First-principles data

With r2SCAN+D3(BJ)-ATM, we obtain for the (101̄1) face of rhombohedral Ti₄C in R3̄m (5.1 Å thick) (remark: doubtful: it includes the strain energy of another functional's geometry) a surface energy σ of 2.32 J m-2.
With rVV10, we obtain for a B dopant on a Cu site in CuSiO3 (copper metasilicate) in Pmma (1/8 substitution) (remark: not the ground state) a substitution energy E_sub of -0.41 eV.
With DFT-HSE06, we obtain for the (0001) face of rhombohedral Pd₃Se₂ in R32 (7.8 Å thick) (remark: doubtful: it includes the strain energy of another functional's geometry) a surface energy σ of 1.09 J m-2.
Calculations on an atomically thin sheet of trigonal Al₂Si₂P₃Br₃ in P31m (1 ML) with evGW0@r2SCAN yield a computed bandgap energy of 4.46 eV.
With r2SCAN+rVV10, we obtain for a Te_S center (site 2 of 3) in a sheet of HfPt₂S₃Se₃ (1 of 9 replaced) an E_vac − E_VBM of 5.63 eV.
With HISS, we obtain for the (101) face of tetragonal Hg₂SiTe₄ in I4̄2m (11.1 Å thick) an E_vac − E_CBM of 3.82 eV.
With optPBE-vdW, we obtain for a neutral Vac_Cu center in tetragonal Rb₂CuF₅ in P4/mmm (32 atoms/cell) (remark: doubtful: the moment doesn't fit the electron count, so bands are partly filled on this k-mesh) a computed energy gap between occupied and unoccupied states of 0.000 eV.
Calculations on a neutral Vac_S center in orthorhombic Cd₂OS in Cmc2₁ (32 atoms/cell) with DFT-HSE06 yield a computed widest band gap in the vicinity of the Fermi level of 1.651 eV and a computed energy gap between occupied and unoccupied states of 1.651 eV.
With OFR2, we obtain for a La_Sc center in rhombohedral Sc₂AsS in R3̄m (1 of 14 replaced) (remark: doubtful: it includes the strain energy of another functional's geometry) a substitution energy E_sub of 0.10 eV.
Calculations on a Br_Te center (site 6 of 7) in trigonal ScGeSb₃Te₇ in P3m1 (1 of 28 replaced) with rVV10 yield a substitution energy E_sub of -0.53 eV.
With DFT-r2SCAN, we obtain for Pt substituting for Pb in rock-salt PbSe in Fm-3m (1 in 16) a lattice parameter a of 6.128 angstrom and a relative change in volume per atom of -2.606 %.
Calculations on a neutral Cd_Te center (next to 4 Cd) in trigonal Mg₃Cd₃Se₄Te₂ in P3m1 (48-atom simulation cell, with respect to the elemental phases) with DFT-PBEsol yield a defect formation enthalpy ΔH_f of 2.81 eV.